Calculated properties

Si(100)-(2×1), with one NH2 and one H on each dimer, and every NH2 on the same side of the row, reaction N-H* + MgCp2 → N-Mg(C5H5)* + CpH (first ligand exchange), 1.18 nm² cell; r2SCAN+rVV10; out-of-plane dipole moment change per cell from the starting surface to the transition state (outward positive): -0.33 e Å; Hirshfeld charge Q_Hirsh (reacting N, TS): -0.34 e; Hirshfeld charge Q_Hirsh (reacting H, TS): 0.05 e; Hirshfeld charge Q_Hirsh (reacting Mg, TS): 0.44 e; outward dipole of the supercell after the reaction and removal of any gaseous by-product, minus that of the pre-reaction surface: -0.21 e Å
α-cristobalite SiO2(101) surface with 4.9 single silanols/nm², etch step (*O)2SiF2 + MeOH(g) → (*O)SiF2(OCH3) + *OH (MeOH breaking the Si-O back bond; once the site has reacted with 1 HF), A_cell = 1.63 nm²; r2SCAN+rVV10; change in outward dipole moment per cell from the initial surface to the adsorbed products: 0.31 e Å